Simulation summary

π-GeS (space group P213) by r2SCAN+rVV10 → formation energy -0.24 eV atom⁻¹ [observed: GeS (orthorhombic, Pnma): formation enthalpy -69 kJ/mol]